crystal  space group  system  theory  result
B4 Lu1 Y3  Cm, No. 8  +0.8% biaxial strain in the (001) plane  MACE-MPA-0 (machine-learned potential)  ΔE vs. the undeformed cell 1.547 meV/atom; avg. in-plane stress (+ = tension) 1.696 GPa
C1 Ge1 Si2  I$\bar{4}$2d, No. 122  -1.5% biaxial strain in the (001) plane  GFN1-xTB (tight binding)  ΔE vs. the undeformed cell 4.130 meV/atom; avg. in-plane stress (+ = tension) -2.781 GPa
As1 Au1 Cs2  Cmcm, No. 63  -1.5% biaxial strain in the (001) plane  r2SCAN  ΔE vs. the undeformed cell 1.993 meV/atom; avg. in-plane stress (+ = tension) -0.590 GPa
SnGeSiO6  P312  -4.5% biaxial strain in the (0001) plane  r2SCAN  ΔE vs. the undeformed cell 70.48 meV/atom; avg. in-plane stress (+ = tension) -27.62 GPa
KAuO$_{2}$ (potassium aurate(III))  Cmcm, No. 63  +1.5% biaxial strain in the (001) plane  PET-OMAD-S (machine-learned potential)  ΔE vs. the undeformed cell 1.693 meV/atom; avg. in-plane stress (+ = tension) 0.903 GPa
Cs1 F6 Fr1 Pb2  Fm$\bar{3}$m, No. 225  -0.8% biaxial strain in the (111) plane  PBEsol  ΔE vs. the undeformed cell 0.431 meV/atom; avg. in-plane stress (+ = tension) -0.384 GPa
half-Heusler TaFeSb  -  +0.8% biaxial strain in the (111) plane  r²SCAN+rVV10  ΔE vs. the undeformed cell 2.153 meV/atom; avg. in-plane stress (+ = tension) 2.504 GPa
laitakarite (Bi4Se3)  R-3m  +1% biaxial strain in the (0001) plane  rVV10  ΔE vs. the undeformed cell 1.210 meV/atom; avg. in-plane stress (+ = tension) 0.621 GPa
ZnGeP$_{2}$ (zinc germanium diphosphide)  P$\bar{4}$m2, No. 115  +2% biaxial strain in the (001) plane  PET-MAD-S 1.6 (machine-learned potential)  ΔE vs. the undeformed cell 5.850 meV/atom; avg. in-plane stress (+ = tension) 2.311 GPa
Ge1 P1 Te3  R$\bar{3}$, No. 148  +3% biaxial strain in the (0001) plane, other dimensions held  rVV10  ΔE vs. the undeformed cell 12.67 meV/atom; avg. in-plane stress (+ = tension) 2.024 GPa
C1 Si6 Sn1  P$\bar{4}$2m, No. 111  -1.2% biaxial strain in the (001) plane  HSE06  ΔE vs. the undeformed cell 3.189 meV/atom; avg. in-plane stress (+ = tension) -2.358 GPa
BaSiO$_{3}$ (barium metasilicate)  R$\bar{3}$m, No. 166  -1.5% uniaxial strain along [1-100]  r2SCAN  ΔE vs. the undeformed cell 2.026 meV/atom; uniaxial stress σ (positive in tension) -3.692 GPa